Computed values

Calculations on TiPtSi in No. 216 with mBJ yield a theoretical band-gap energy of 1.05 eV.